Computed values

- α-cristobalite SiO2(101) with 4.9 single Si-OH groups per nm², reaction O-Si(SiCl3)Cl2* + H2O + H2O → O-Si(SiCl3)Cl(OH)* + HCl + H2O (co-reactant's ligand exchange; following O-H* + Si2Cl6 → O-Si(SiCl3)Cl2* + HCl; the grafted Si is bonded to one O of the surface; SiCl3 = trichlorosilyl), 1.63 nm² slab cell: r2SCAN+rVV10 (remark: not checked against measurements) E_coads of both molecules before reaction, negative = bound -1.20 eV, reaction energy ΔE, separated reactants → separated products 0.04 eV, reaction energy for the lowest-energy site found, between separated reactants and separated products -0.30 eV, energy of the adsorbed products relative to the separated reactants, before desorption -0.83 eV, total desorption energy for the two gaseous byproducts 0.87 eV